Simulation summary

Task: estimate the ωB97X-D3(BJ) result for gaseous IrCp(CNMe)⁻ (doublet, anion of: (cyclopentadienyl)(methyl isocyanide)iridium).
Answer: center-to-ligand d_min(Ir–C) 1.806 angstrom, maximum centre-to-ligand Ir–C distance 2.305 angstrom and angle at Ir between C and the center of the Cp ring 156 degrees

Task: estimate the PBE0-D3(BJ) result for gaseous Ir(MeCp)(chd) (chd: 1,3-cyclohexadiene).
Answer: shortest center-to-ligand Ir-C distance 2.104 angstrom, maximum centre–ligand Ir–C bond distance 2.252 angstrom, IAO atomic charge at the Ir center 0.76 e and Bader partial charge on the Ir centre 0.54 e

Q: What does ωB97X-D3(BJ) give for gaseous IrCp(NMe3)⁺ (doublet, rearranged, cation of: (cyclopentadienyl)(trimethylamine)iridium)?
A: The minimum Ir-C distance is 2.128 angstrom and the r(Ir-N) is 2.077 angstrom.

Q: What does PBE0-D3(BJ) give for gaseous Ir(allyl)(C2H4)2?
A: The shortest center-to-ligand Ir-C distance is 2.117 angstrom, the maximum centre–ligand Ir–C bond distance is 2.157 angstrom, the IAO atomic charge at the Ir center is 0.65 e and the Bader partial charge on the Ir centre is 0.48 e.

Q: What does ωB97X-D3(BJ) give for gaseous Ir(EtCp)(C2H4)2⁺ (doublet, cation of: (ethylcyclopentadienyl)bis(ethylene)iridium)?
A: The center-to-ligand d_min(Ir–C) is 2.168 angstrom, the maximum centre-to-ligand Ir–C distance is 2.237 angstrom, the C2H4-Ir-C2H4 angle is 94 degrees, the smallest C2H4-Ir-EtCp angle is 130 degrees and the largest C2H4-Ir-EtCp angle is 132 degrees.

Task: estimate the ωB97X-D3(BJ) result for gaseous IrCp2 (name: bis(cyclopentadienyl)iridium).
Answer: center-to-ligand d_min(Ir–C) 2.212 angstrom, maximum centre-to-ligand Ir–C distance 2.410 angstrom and Cnt–Ir–Cnt angle (Cnt = cyclopentadienyl centroid) 180 degrees

Q: What does ωB97X-D3(BJ) give for gaseous Ir(C5Me5)(cod) (name: (1,5-cyclooctadiene)(pentamethylcyclopentadienyl)iridium)?
A: The center-to-ligand d_min(Ir–C) is 2.089 angstrom, the maximum centre-to-ligand Ir–C distance is 2.266 angstrom and the C5Me5-Ir-cod angle is 179 degrees.